r²SCAN run on inverse perovskite LiSrH3 finished: crystallographic density Dx = 2.96 g/cm³, E_compound − E_competing phases = -23 meV per atom, atomization energy per atom = 2.68 eV atom⁻¹ [observed: density 2.877 g/cm³ (perovskite, X-ray powder diffraction)]
r2SCAN+rVV10 run on LiAuTe4 (P2/c) finished: crystallographic density Dx = 6.85 g/cm³, E_compound − E_competing phases = 27 meV per atom, atomization energy per atom = 2.88 eV atom⁻¹
r²SCAN run on YZrAsSe (R3m) finished: crystallographic density Dx = 6.19 g/cm³, E_compound − E_competing phases = 111 meV per atom, atomization energy per atom = 5.42 eV atom⁻¹, N(EF) = 0.50 per eV per atom
r²SCAN run on CaCu4Ga (P-6m2) finished: crystallographic density Dx = 6.58 g/cm³, E_compound − E_competing phases = 0 meV per atom, atomization energy per atom = 3.63 eV atom⁻¹, N(EF) = 0.34 per eV per atom
r2SCAN+rVV10 run on LiOH (P4/nmm) finished: crystallographic density Dx = 1.56 g/cm³, E_compound − E_competing phases = -69 meV per atom, atomization energy per atom = 3.93 eV atom⁻¹ [observed: density 1430 kg/m³, cohesive energy 263.68 kcal/mol (single crystal, 0 K)]
r²SCAN run on Ta2WN2 (I4/mmm) finished: crystallographic density Dx = 16.21 g/cm³, atomization energy per atom = 7.64 eV atom⁻¹, N(EF) = 0.299 per eV per atom
r²SCAN run on Zn2C (Fm-3m) finished: crystallographic density Dx = 6.92 g/cm³, E_compound − E_competing phases = 633 meV per atom, atomization energy per atom = 2.89 eV atom⁻¹
r²SCAN run on Cs3Co2(ClO4)Cl6 (Cmm2) finished: crystallographic density Dx = 3.37 g/cm³, E_compound − E_competing phases = 70 meV per atom, atomization energy per atom = 3.25 eV atom⁻¹
GGA-PBE run on C11b NbSi2 finished: crystallographic density Dx = 5.56 g/cm³, E_compound − E_competing phases = 104 meV per atom, atomization energy per atom = 5.82 eV atom⁻¹, N(EF) = 0.31 per eV per atom [observed: NbSi2 (hexagonal, P6222): density 5.7 g/cm³ (298 K)]
r²SCAN run on Cu2HfGa (Fm-3m) finished: crystallographic density Dx = 10.77 g/cm³, atomization energy per atom = 4.53 eV atom⁻¹, N(EF) = 0.27 per eV per atom
r²SCAN run on Li2CaTa2O7 (I4/mmm) finished: crystallographic density Dx = 6.27 g/cm³, E_compound − E_competing phases = 31 meV per atom, atomization energy per atom = 6.44 eV atom⁻¹
r2SCAN+U+rVV10 run on MnSnCl4 (Fdd2) finished: crystallographic density Dx = 3.37 g/cm³, E_compound − E_competing phases = 61 meV per atom
r²SCAN run on Eu2CdPb (Fm-3m) finished: crystallographic density Dx = 8.37 g/cm³, E_compound − E_competing phases = -24 meV per atom, atomization energy per atom = 2.67 eV atom⁻¹, N(EF) = 0.40 per eV per atom
r2SCAN+rVV10 run on KNaO (P4/nmm) finished: crystallographic density Dx = 2.72 g/cm³, E_compound − E_competing phases = -5 meV per atom, atomization energy per atom = 2.94 eV atom⁻¹
r²SCAN run on LaY2GaO6 (Cmc2_1) finished: crystallographic density Dx = 5.69 g/cm³, E_compound − E_competing phases = 24 meV per atom, atomization energy per atom = 6.61 eV atom⁻¹
r²SCAN run on KCuFeS2 (I-4m2) finished: crystallographic density Dx = 3.73 g/cm³, E_compound − E_competing phases = 49 meV per atom, atomization energy per atom = 3.85 eV atom⁻¹